Calculated properties

According to HSE06 on r2SCAN geometries, Ga-site Cu impurity at the Lomer edge dislocation with P core in GaP in F-43m (Burgers vector 1/2⟨110⟩, line along ⟨110⟩, glide plane (001), core structure: 5/7 ring, one defect per 15.4 Å of line) (remark: the same calculation in r2SCAN missed its lab check in Si; includes the potential of a charged line, which depends on the cell; the crystal between the cell's cores is strongly sheared) has an Eb to the dislocation (Eb > 0 attractive), EF − E_VBM = 0.37 eV of 0.97 eV and an Eb to the dislocation (Eb > 0 attractive), EF − E_VBM = 1.59 eV of 1.38 eV.

According to HSE06 on r2SCAN geometries, W substituting for Si at the 90° Si-core basal Shockley partial in SiC in P63mc (4H polytype, Burgers vector 1/3⟨1-100⟩, line along ⟨11-20⟩, glide plane (0001), core structure: glide set, with the double-period reconstruction, one defect per 12.3 Å of line) (remark: the same calculation in r2SCAN missed its lab check in Si) has an Eb to the dislocation (Eb > 0 attractive), EF at midgap, q_core = 0, q_bulk = +1 of 1.09 eV, a defect–dislocation binding energy for q = +2, positive for attraction of 0.72 eV, a defect–dislocation binding energy for q = +1, positive for attraction of 1.08 eV and a defect–dislocation binding energy for q = 0, positive for attraction of 1.21 eV.

At the HSE06 on r2SCAN geometries level, interstitial Ga at the full screw dislocation core in Si in Fd-3m (Burgers vector 1/2⟨110⟩, line along ⟨110⟩, core structure: glide set, reconstructed with a double period, one defect per 15.4 Å of line) (remark: the same calculation in r2SCAN missed its lab check) shows an Eb to the dislocation (Eb > 0 attractive), EF − E_VBM = 0.22 eV of 1.37 eV and an Eb to the dislocation (Eb > 0 attractive), EF − E_VBM = 0.95 eV of 2.13 eV.